Computed values

1. GaMe3 adsorbed on bare cubic TaN(100), distorted, coverage 0.65 per nm², intact: r2SCAN+rVV10 (remark: the thin slab distorts; the surface is metastable, as it has a lower form) shortest C(adsorbate)-Ta(surface) bond length 2.61 Å, shortest H(adsorbate)-Ta(surface) bond length 2.24 Å, shortest Ga(adsorbate)-N(surface) bond length 2.03 Å, largest change in Ga-C bond length on adsorption 0.081 Å, largest change in C-H bond length on adsorption 0.013 Å